Computed values

compound, symmetry, method, bulk elastic modulus [GPa]
BaPdSiGe2, I4mm, HSE, 80
HgSiSbH, "P3m1, trigonal", rev-vdW-DF2, 15
ScS, P63/mmc, GGA-PBEsol, 109
BaCuZnGa, R3m, SevenNet-0 (machine-learned potential), 45
SrAu₄P₂, "R-3m, rhombohedral", PET-OMat-S (machine-learned potential), 77
TaMoN₂, "Pmma, orthorhombic", MACE-MPA-0 (machine-learned potential), 412
NiAsTe, "Pmn2₁, orthorhombic", GGA-PBEsol, 107
MgZn₂Se₃, "P-3m1, trigonal", GGA-PBEsol, 76
Sc₃Zn₂Ga, "P-3m1, trigonal", PET-OMat-S (machine-learned potential), 76
BaPt2Ga2, I4/mmm, SevenNet-0 (machine-learned potential), 89
Pt₄Pd₄ZnAg, "C2/m, monoclinic", GGA-PBEsol, 218
MgHgZn2Te4, P3m1, PET-OMat-S (machine-learned potential), 37
CsCl-type RhMg, -, PET-OMAD-S (machine-learned potential), 122
AlGa₃P₂Sb₂, "C2, monoclinic", PET-OMAD-S+D3(BJ) (machine-learned potential), 68
TiNb₂Mn, "Immm, orthorhombic", GGA-PBEsol, 184
Ti₃TaAl₄, "C2, monoclinic", MACE-MPA-0 (machine-learned potential), 135